Calculated properties

AcAl11SiO17N2 in Cmc21 was studied in DFT-r2SCAN, where its magnetization M equals 0.00 μ_B/atom.

Within DFT-r2SCAN, PrMg$_{4}$Zr in #129 (remark: 4f moments left out) is found to have a magnetization M of 0.00 μ_B/atom.